{"compound": "Ge5Si7", "space_group": "#115", "system": "point defect Ge(i)^×, 48-atom cell", "method": "HSE", "computed max. energy gap near E_F [eV]": 0.720, "computed electronic gap between occupied and empty levels [eV]": 0.000}
{"compound": "Cu2ZnGeTe4", "space_group": "#121", "system": "point defect Nb(Cu), 1 in 8", "method": "HISS", "remark": "doubtful: the moment doesn't fit the electron count, so bands are partly filled on this k-mesh", "computed max. energy gap near E_F [eV]": 0.461, "computed electronic gap between occupied and empty levels [eV]": 0.000, "net magnetic moment of the simulation cell (spin only) [Bohr magnetons]": 0.750, "maximum spin magnetic moment on a single atom [Bohr magnetons]": 1.015}
{"compound": "Sr3SiO5", "space_group": "I4/mcm", "system": "La substituting for Sr (10-fold site), 1 in 12", "method": "HSE", "remark": "doubtful: the moment doesn't fit the electron count, so bands are partly filled on this k-mesh", "computed max. energy gap near E_F [eV]": 5.500, "computed electronic gap between occupied and empty levels [eV]": 0.000, "net magnetic moment of the simulation cell (spin only) [Bohr magnetons]": 0.751, "maximum spin magnetic moment on a single atom [Bohr magnetons]": 0.161}
{"compound": "ZrSe3", "space_group": "P21/m", "system": "Te substituting for Zr, 1 in 8", "method": "LDA", "computed max. energy gap near E_F [eV]": 0.284, "computed electronic gap between occupied and empty levels [eV]": 0.284, "experiment": "undoped ZrSe3 (ZrSe3 type, P21/m): optical gap = 1.25 eV"}
{"compound": "CaAgSeCl", "space_group": "#166", "method": "DSH", "computed max. energy gap near E_F [eV]": 3.413, "computed electronic gap between occupied and empty levels [eV]": 3.413}
{"compound": "Ca3MnNiO6", "space_group": "#167", "system": "point defect Ni(Mn)^×, 44-atom cell", "method": "r²SCAN", "remark": "not the ground state", "computed max. energy gap near E_F [eV]": 1.507, "computed electronic gap between occupied and empty levels [eV]": 1.507}
{"compound": "VB2F8", "space_group": "C2/m", "system": "neutral Cu interstitial, 33-atom cell", "method": "HSE06+D3(BJ)", "computed max. energy gap near E_F [eV]": 2.295, "computed electronic gap between occupied and empty levels [eV]": 2.295, "net magnetic moment of the simulation cell (spin only) [Bohr magnetons]": 10, "maximum spin magnetic moment on a single atom [Bohr magnetons]": 2.674}
{"compound": "LiNbO3-type ZnSnO3", "system": "point defect Pd(Zn), 1 in 8", "method": "evGW0@r²SCAN", "computed max. energy gap near E_F [eV]": 1.669, "computed electronic gap between occupied and empty levels [eV]": 1.669, "experiment": "undoped ZnSnO3 (R3c): band gap = 3.4 eV"}